DFT results

* NiAs-type AuSn, [1-100] axis strained uniaxially by +2%: r²SCAN+D3(BJ) density of electronic states g(E) within roughly 0.2 eV on either side of the Fermi level 0.322 states/eV per atom, average Fermi velocity 11.85 10⁵ m/s
* NbW3 in Fm-3m: PBEsol density of electronic states g(E) within roughly 0.2 eV on either side of the Fermi level 0.406 states/eV per atom, average Fermi velocity 8.122 10⁵ m/s, polycrystalline shear modulus in the Voigt-Reuss-Hill approximation 130.5 GPa, Hill-averaged Young's modulus 340.3 GPa, c11 493.6 GPa, c12 187.6 GPa
* BaPt2Zn2 in I4/mmm, no. 139, 3 GPa: vdW-DF3-opt2 density of electronic states g(E) within roughly 0.2 eV on either side of the Fermi level 0.367 states/eV per atom
* HfNiCuIn in F-43m, no. 216, (001) in-plane biaxial strain of -1%: r²SCAN density of electronic states g(E) within roughly 0.2 eV on either side of the Fermi level 0.396 states/eV per atom, average Fermi velocity 4.527 10⁵ m/s, ΔE vs. the undeformed cell 1.246 meV atom⁻¹, ⟨σ∥⟩ (tension positive) -1.446 GPa
* V3SnN in Pm-3m: r²SCAN density of electronic states g(E) within roughly 0.2 eV on either side of the Fermi level 0.976 states/eV per atom, polycrystalline shear modulus in the Voigt-Reuss-Hill approximation 84.26 GPa, Hill-averaged Young's modulus 223.2 GPa, c11 351.4 GPa, c12 142.8 GPa, c44 73.04 GPa
* LaIrAs in I4_1md, no. 109, (100) in-plane biaxial strain of +2%: HSE06 density of electronic states g(E) within roughly 0.2 eV on either side of the Fermi level 0.382 states/eV per atom, ΔE vs. the undeformed cell 4.667 meV atom⁻¹, ⟨σ∥⟩ (tension positive) 2.369 GPa
* Nb2Ir3 in Immm, no. 71: HSE06 density of electronic states g(E) within roughly 0.2 eV on either side of the Fermi level 0.585 states/eV per atom, polycrystalline shear modulus in the Voigt-Reuss-Hill approximation 127.0 GPa, Hill-averaged Young's modulus 333.1 GPa, Hill-averaged Poisson ratio 0.312, vL (polycrystal) 5.319 km s⁻¹, vt (polycrystal) 2.782 km s⁻¹
* Au3ZnGa2 in P4/mmm, no. 123: r²SCAN density of electronic states g(E) within roughly 0.2 eV on either side of the Fermi level 0.254 states/eV per atom, isotropically averaged Drude plasma energy 7.436 eV, intraband plasma energy for polarisation parallel to the basal plane 7.762 eV, Drude ħω_p (c-axis component) 6.737 eV, bulk resistivity × MFP, directional mean 10.89 10⁻¹⁶ Ω m², ρλ figure of merit for basal-plane transport 10.31 10⁻¹⁶ Ω m²
* ordered Sn0.25Ge0.125Si0.625 in P3m1, no. 156, (0001) in-plane biaxial strain of -0.8%: r²SCAN density of electronic states g(E) within roughly 0.2 eV on either side of the Fermi level 0.068 states/eV per atom, ΔE vs. the undeformed cell 1.687 meV atom⁻¹, ⟨σ∥⟩ (tension positive) -1.412 GPa
* ZrAlC2 in P4/mmm, no. 123: LDA density of electronic states g(E) within roughly 0.2 eV on either side of the Fermi level 0.575 states/eV per atom, average Fermi velocity 4.605 10⁵ m/s, polycrystalline shear modulus in the Voigt-Reuss-Hill approximation 114.1 GPa, Hill-averaged Young's modulus 289.4 GPa, c11 377.9 GPa, c12 141.5 GPa
* Ta5Rh in Cmmm, no. 65: r²SCAN+SOC density of electronic states g(E) within roughly 0.2 eV on either side of the Fermi level 0.712 states/eV per atom
* TiCoAl2 in P4/mmm, no. 123: LDA density of electronic states g(E) within roughly 0.2 eV on either side of the Fermi level 0.762 states/eV per atom, average Fermi velocity 3.112 10⁵ m/s
* CoNiAl2 in Pmc2_1, no. 26: PBEsol density of electronic states g(E) within roughly 0.2 eV on either side of the Fermi level 0.676 states/eV per atom, polycrystalline shear modulus in the Voigt-Reuss-Hill approximation 41.62 GPa, Hill-averaged Young's modulus 115.2 GPa, Hill-averaged Poisson ratio 0.383, vL (polycrystal) 6.045 km s⁻¹, vt (polycrystal) 2.630 km s⁻¹
* Ag2ZnPbTe4 in I-42m, at 2 GPa: PBEsol density of electronic states g(E) within roughly 0.2 eV on either side of the Fermi level 0.322 states/eV per atom
* HfZr2Pt3Ga3 in Amm2: BEEF-vdW density of electronic states g(E) within roughly 0.2 eV on either side of the Fermi level 0.282 states/eV per atom
* BaRuPb2O6 in R-3: HISS density of electronic states g(E) within roughly 0.2 eV on either side of the Fermi level 0.118 states/eV per atom, spin polarization near EF 100 %, maximum local spin moment 1.800 μ_B